Computed values

formula  symmetry  case  functional  remark  result
the transition state of the gas-phase protolysis AlH(CH3)(NH2) + NH3 → AlH(NH2)2 + CH4  -  singlet path  ωB97X-D3(BJ)  -  length of the breaking Al–C bond 2.17 Å; Mayer bond order for the Al-C bond being cleaved 0.60; length of the breaking H–N bond 1.33 Å; Mayer bond order for the H-N bond being cleaved 0.41; r(Al–N) for the bond being formed 1.92 Å; Mayer bond order of the incipient Al···N bond 0.69
Nb2O5 in non-crystalline form  -  reaction Nb-O + NH3 → Nb-NH2 + H-O of one molecule with one Nb-O bond, attack on Nb bonded to 5 O, cleaving one typical 2.01 Å bond to O that links 3 Nb, at 105° and 124° to that bond  transition-state theory on r2SCAN+rVV10  not checked against measurements; a learned potential made the glass; other bonds change too; may be several orders of magnitude too high; the search is unsure in glasses with a metal; rough, as the saddle's unstable mode wasn't resolved; no tunnelling or back reaction  log10 of the number of reactions per bond per second at 25 °C when equilibrated with the gas at 1 bar -25.7
wurtzite zinc monoxide  P63mc, #186  N_O-H_i, total magnetic moment 1 μB for q = +3 and 0 μB for q = +2  DFT (r2SCAN)  one charge is never the lowest (negative U); the pair isn't bound at some charges; one charge would lose its carrier to a band  mass-weighted structural difference ΔQ = (Σ m_i ΔR_i²)^½ between charge states +3 and +2 2.97 amu^½ Å; largest atomic displacement between the +3 and +2 charge states 0.20 Å
hexagonal tantalum(III) nitride  P-6m2, #187  Au_Ta center  DFT (r2SCAN)  -  QTAIM atomic charge q(Au) -0.10 e; μ(Au) 0 Bohr magnetons; relaxation volume 3.4 Å^3; nearest Au–N separation 2.42 Å; nearest Au–Ta separation 2.82 Å
O vacancy with added 2 H near the interface of amorphous Al2O3 on ZnO(11-20)  -  distance from interface 1 into the ZnO: 0.5 Å  TASK  one site in one model; the passivant doesn't stay bonded at the defect; a nearby site is lower; a lower state of another sort isn't counted; the same calculation in HSE06 missed its lab check  trap energy E_T − E_V for the +4/+2 transition, with respect to the ZnO valence band 0.08 eV
non-crystalline In–Ga–Zn oxide with [In]:[Ga]:[Zn] = 2:1:3  -  O atom (bonded to 4 Zn; 3.40 Å from the defect) at an O vacancy holding one H (charge -1; as H on metal; the missing O was bonded to 2 In and 2 Zn; nearest metals In at 2.2 Å, In at 2.3 Å, Zn at 2.4 Å, Ga at 2.9 Å and Zn at 3.0 Å)  LAK on r2SCAN geometries  such values missed their lab check; a learned potential made the glass; it may ionize in a larger cell; metals trap two of the electrons, and in HSE06 such forms are almost never as stable as charge +1  ¹⁷O quadrupole coupling constant (C_Q) 2.52 MHz
GaN(10-10), with one NH2 on each top Ga and one H on each top N  -  C atom (in C2H6Ga; bonded to 3 H and Ga; one of 2 alike) of the adsorbed product of the step N-H* + GaMe3 → N-GaMe2* + CH4, coverage 1.01 per nm²  r2SCAN+rVV10  the product may have lower forms  carbon–hydrogen bond length 1.09 Å; carbon–gallium bond length 1.99 Å; height relative to the topmost heavy atom of the surface before adsorption 1.3 Å
a free-standing (011) film of 5 cation layers cut from polar orthorhombic (Pmn21) HfO2  -  indexed on a 3.4 × 5.1 × 3.8 Å cell, with 1 HF taken up on each face per 43 Å² cell, faces named by its polarization as cut  one-shot HSE06 on r2SCAN+rVV10 orbitals and geometries  not checked against measurements; the film left that phase as it relaxed, and what it became depends on the search; sensitive to the arrangement of H; the k-mesh can miss a band edge  ionisation energy of the positively polarised face 8.27 eV; ionisation potential at the negatively polarised face 8.40 eV; E_vac − E_CBM at the positive polar face 2.30 eV; electron affinity of the negative polar surface 2.43 eV; theoretical E_g (counting any surface states) 5.97 eV
solid Ga2(C11H23NO3)2(Me)2 (C11H23NO3 has SMILES COCCN(CC(C)(C)[O-])CC(C)(C)[O-])  -  molecular lattice, sp. gr. P-1, primitive-cell Z = 1, hypothetical packing borrowed from the Al congener  r2SCAN+rVV10//rev-vdW-DF2  the same calculation in rev-vdW-DF2 missed its lab check on differences between like compounds; melting and decomposition are ignored  log10 vapour pressure (Pa) at 25 °C -12.0; log10 vapour pressure (Pa) at 175 °C -1.9; log10 vapour pressure (Pa) at 225 °C 0.2; log10 vapour pressure (Pa) at 275 °C 1.9; T_sub(P_vap = 1 Torr) 555 K
cleavage of SiHCl3* into SiHCl2* + Cl* on a tetragonal WSi2(112) slab terminated by Si and pre-covered by 4.0 N(CH3)2 per nm²  -  slab area 1.24 × 10⁻¹⁴ cm² per cell  RPBE//rev-vdW-DF2  the barrier may be too low, as DFT didn't follow the whole path; the reactant is unbound in this method, so this means little  E_a from the adsorbed reactant 1.30 eV
the aqueous cleavage of the Si-Ge bond of SiH3-GeH3 (a cluster model of SiGe) by NH2O⁻  -  3 further explicit waters, etchant at 1 mol/L, associative path  ωB97M-V/C-PCM//B3LYP-D4  this method missed its lab check; no saddle was found, so a constrained structure stands in for it  free energy of the second transition state (Si–Ge bond breaking) relative to the isolated reactants at 25 °C 2.7 kJ/mol
dimer-reconstructed diamond(100)-(2×1) capped with one H per dimer atom  -  etch step (*C)2(*CH)CH + HF(g) → (*C)2(*CH)CF + H2(g) (HF replacing H), simulation box with 1.01 nm² in-plane area  transition-state theory on RPBE//r2SCAN+rVV10  r2SCAN+rVV10 missed its lab check on barriers  log10 reaction rate (s⁻¹ per free site, from gas, 1 Torr, 25 °C) -58.7; log10 reaction rate (s⁻¹ per free site, from gas, 1 Torr, 250 °C) -31.9; log10 reaction rate (s⁻¹ per free site, from gas, 1 Torr, 600 °C) -17.4
one Cl atom on free-standing graphene with a 21.8° tilt boundary of pentagons and heptagons  -  at the transition state for passing through  r2SCAN+rVV10  bonds of the sheet break open  distance to the membrane center plane 0.17 Å; Bader net charge Q_Cl -0.14 e; local moment of Cl in the PAW sphere 0.00 Bohr magnetons; d_min(guest Cl–sheet C) 1.59 Å; maximum displacement of the membrane atoms 1.76 Å; strain energy of the sheet 7.89 eV
H interstitial in amorphous In-Ga-Sn-Zn-O with atomic ratio In:Ga:Sn:Zn = 2:1:1:2  -  sample-averaged  HSE06 (relaxed in HSE06)  a learned potential made the glass; the activation energy is too high, to judge by measurements on In-Ga-Zn oxides  long-range migration barrier from the lowest-energy site, charge state +1 1.38 eV
3C-carborundum  -  Zn_Si center, total magnetic moment 1 μB for q = -1 and 0 μB for q = -2  DD-r2SCAN + one-dimensional multiphonon theory with HSE06 coupling  from an extrapolated curve; other routes probably dominate; such values missed their lab check badly, and real capture can be far faster  direct MPE hole capture cross section at 300 K (initial charge -2) 7.4e-19 cm²
cubic copper  Fm-3m, #225  random substitution of copper by zirconium, 5.8 defects per 100 lattice sites  DFT (PBEsol)  -  minimum Zr–Zr nearest-neighbor distance 2.80 Å; d_min(Zr–Cu) 2.53 Å; minimum Cu–Cu nearest-neighbor distance 2.34 Å
2H-MoSe2 (space group P63/mmc) with Cl replacing 1% of the Se atoms (3.2×10²⁰ cm⁻³)  -  bulk layered, fixed cell of the undoped crystal (r2SCAN+rVV10), periodic neutral dopants, 3m site, SOC excluded  LAK on r2SCAN+rVV10 geometries  the same calculation in HSE06 missed its lab check; another form is close in energy, and other methods may prefer it; its carriers are neither clearly free nor bound  theoretical E_g(doped) − E_g(undoped), taken between host-like band edges -0.016 eV
amorphous Y2O3  -  one He atom, at one cell's bottleneck, in a ring of 3 Y and 3 O atoms, centred 1.92 Å from the nearest atom of the undisturbed glass, closest contact He to O 2.08 Å  r2SCAN+rVV10  a learned potential made the glass; bonds of the glass change  jump distance 3.0 Å; largest shift in position of a glass atom from before to after the hop 1.0 Å; saddle-point energy of that single hop relative to its higher-energy endpoint (lower-precision settings) 0.14 eV; single-jump E_a from the more stable side (coarser settings) 0.72 eV
zinc-blende GaAs  F-43m  Be on Ga's site next to Sn on Ga's site, in its lowest form at each charge  hybrid DFT (HSE06)  -  lowest principal value of the force dipole tensor at defect charge q = 0 (positive when it dilates the crystal) -1.2 eV; middle principal value of the elastic dipole tensor P_ij at q = 0 (positive = expands the crystal) -1.2 eV; elastic dipole tensor, max. principal value (q = 0, > 0 for expansion) -1.1 eV
triclinic ordered GeSe0.75S0.25  P-1, #2  Bi_Se center, ordered-alloy cell, site 2i, Ge coordination number 3, mean interatomic distance to these Ge atoms 2.57 Å  hybrid DFT (HSE06)  -  d_NN(Bi–Ge) at q = +1 2.78 Å; off-centre displacement of the Bi atom at charge +1 0.28 Å; d_NN(Bi–Ge) at q = 0 2.76 Å; off-centre displacement of the Bi atom at charge 0 0.10 Å; d_NN(Bi–Ge) at q = -1 2.76 Å; off-centre displacement of the Bi atom at charge -1 0.16 Å
wurtzite AlN  P63mc  Ga on Al's site next to Sc on Al's site, charge 0, atom: Sc with 4 N at 2.04 to 2.07 Å, part of the defect  r2SCAN ΔSCF  such values missed their lab check, which had only other elements  ΔE_B(Sc 2p) relative to Sc_Al (q = 0) -0.03 eV; initial-state Sc 2p binding-energy shift with respect to the Sc_Al defect with charge 0 -0.02 eV; Sc 2p XPS shift due to final-state effects (referenced to scandium substituting for aluminum in the 0 charge state) -0.01 eV
Si on Ta's site in amorphous TaN  -  mean over sites  RPBE on r2SCAN geometries  not checked against measurements; a learned potential made the glass; only 2 sites gave a value; sites were chosen for an easy hop of the host's atom  binding energy of the solute–V_Ta pair at neighbouring sites (positive = bound) 0.28 eV; relative activation energy for vacancy hopping vs Ta (barrier difference less binding) -1.19 eV
elementary step SiH3N(CH3)2* → N(CH3)2* + SiH3* on the Si-terminated C54-TiSi2(111) slab bearing 5.9 I per nm²  -  slab area 1.36 × 10⁻¹⁴ cm² per cell  harmonic transition-state theory on optB88-vdW//rev-vdW-DF2  the same calculation in rev-vdW-DF2 missed its lab check on clean surfaces' barriers; the layer has a lower arrangement that the search missed; the surface itself rearranges; any barrier to entering the layer is left out; may be too fast, as any rise to the separated fragments isn't counted  decadic logarithm of the reactive sticking coefficient at 300 °C in the absence of blocking by the layer -8.6
zinc-blende aluminium arsenide  F-43m, #216  Re_Al center  G₀W₀@r2SCAN + r2SCAN relaxation energies  spin-orbit coupling matters here, and is left out; less sure for a partly filled d or f shell; a charge may not be stable; not converged with the cell's size; not checked against measurements  trap level E_t − E_v (0/-1) 2.18 eV
gas-phase protolysis Si(CH3)(N(CH3)2)(OCH3)2 + CH3OH → Si(N(CH3)2)(OCH3)3 + CH4  -  -  ωB97M-V//ωB97X-D3(BJ)  this method missed its lab check on activation energies  activation enthalpy at 298 K relative to the separated reactants on the singlet surface 159.3 kJ/mol
ordered Hf0.5Zr0.5O2  Pc, #7  W_Hf-Vac_O, polar orthorhombic phase, Hf and Zr in alternate (001) planes, charge +3, spin 1/2, on the O site with 2 Hf and 2 Zr at a mean 2.19 Å, about C1 symmetry, nucleus: O with 1 W at 2.07 Å, 1 Hf at 2.23 Å and 2 Zr at 2.26 to 2.52 Å, 2.07 Å from the atom with the most spin  hybrid DFT (HSE06)  -  smallest-magnitude principal value of the ¹⁷O hyperfine tensor 5.94 MHz; principal component of A(¹⁷O) with the second-largest magnitude 6.36 MHz; ¹⁷O A-tensor eigenvalue of largest magnitude -15.6 MHz; core-polarization contribution to the ¹⁷O isotropic hyperfine coupling constant 3.87 MHz
B at the Σ5 (310)[001] symmetric tilt boundary in body-centred cubic W  -  at interstitial sites, 3.15 atoms nm⁻² of solute  r2SCAN + Landauer transport  this method missed its lab check on pure metals' clean boundaries; the solute changed the boundary's structure; may not be converged  added area-specific resistance vs. the undoped boundary 0.33 fΩ m²; areal resistance 1.46 fΩ m²; mean electron reflection probability 56.0 %; G/A (Landauer) 0.3833 ×10¹⁵ S/m²
surface reaction SiH4* → SiH3* + H* over NiSi(111) (Ni/Si termination) at a Me-amd coverage of 1.9 per nm²  -  1.54 nm² cell, Me-amd: N,N'-dimethylacetamidinate  r2SCAN+rVV10//rev-vdW-DF2  the same calculation in rev-vdW-DF2 missed its lab check on clean surfaces' barriers; the search may have missed a lower arrangement of the layer  transition-state energy referenced to the vapour-phase reactant -0.07 eV
initially bare α-Al2O3(0001), then modified (added HCl: 0.7 per nm²)  -  recoil ejection of Cl from the surface, outermost Cl atom with 1 Cl-Al bond to the surface, recoil along the outward surface normal, 1.37 nm² cell, 0 K  r2SCAN molecular dynamics  not checked against measurements  estimated residual outward kinetic energy of Cl after escape, for a recoil energy of 8.101 eV 1.85 eV
amorphous indium-gallium oxide (2:1 In:Ga)  -  O atom (bonded to 2 In and 1 Ga; 1.84 Å from the defect) at interstitial H (charge -1; as a hydroxyl; nearest metals In at 2.6 Å, In at 2.8 Å, In at 2.8 Å, In at 2.8 Å and Ga at 2.8 Å)  DFT (r2SCAN)  such values missed their lab check; a learned potential made the glass; metals trap two of the electrons, and in HSE06 such forms are almost never as stable as charge +1; includes a lasting rearrangement of the glass  ¹⁷O quadrupole coupling constant (C_Q) 3.95 MHz; EFG tensor asymmetry 0.46
GaF3(01-12) at its fivefold site  -  ligand transfer F* + SiCl3(CH3) → Cl* + SiFCl2(CH3), which hands Cl to a top Ga atom (originally bonded to 5 F), 2.01 nm² cell  HSE06-D3(BJ)//r2SCAN+rVV10  not checked against measurements  relative energy of the most stable bound configuration found, referenced to the separated reactants -1.47 eV
GeH4 adsorbed on bare In0.5Ga0.5As(110)  -  coverage 0.69 per nm², intact  r2SCAN+rVV10  the alloy is an ordered stand-in  Bader charge on the adsorbate (net, positive for electron loss) 0.01 e; vacuum level shift upon adsorption -0.24 eV